Computed values

ordered Sn<sub>0.5</sub>Ge<sub>0.5</sub>O<sub>2</sub> (space group No. 65), (010)-oriented surface, 6.6 Å thin film; RPBE; calculated electronic band gap: 1.4 eV
MnZnSe<sub>2</sub> (space group No. 156), (11-20)-oriented surface, 8.1 Å thin film; DFT (PBEsol); net magnetization: 1.2 μB/atom